Task: estimate the DFT (r2SCAN) result for Heusler LiNi2Ge (Fm-3m).
Answer: ρ_calc 7.38 g/cm³, E_compound − E_competing phases 6 meV atom⁻¹, E_coh 4.01 eV atom⁻¹ and N(EF) 0.59 per eV per atom